B3LYP-D4/C-PCM with no outer waters gives aqueous [NiF4(H2O)2]⁻ (octahedral, doublet) a nickel–fluorine bond length of 1.832 Å and a Ni–O(water) bond distance of 2.160 Å.